First-principles data

1. BaPtSb [I41md]: DFT-r2SCAN volumetric mass density 8.62 g/cm^3, ΔE vs. competing phases -61 meV/atom, cohesive energy (E_coh) 4.51 eV atom⁻¹, DOS at E_F 0.50 per eV per atom
2. orthorhombic ThCo3 [Cmcm]: DFT-r2SCAN volumetric mass density 10.19 g/cm^3, ΔE vs. competing phases 52 meV/atom, cohesive energy (E_coh) 5.08 eV atom⁻¹, DOS at E_F 0.70 per eV per atom
3. cubic CsAgTe [P213]: DFT-r2SCAN volumetric mass density 5.36 g/cm^3, cohesive energy (E_coh) 2.70 eV atom⁻¹
4. monoclinic RbInHfO4 [Pm]: DFT-r2SCAN volumetric mass density 6.07 g/cm^3, ΔE vs. competing phases 62 meV/atom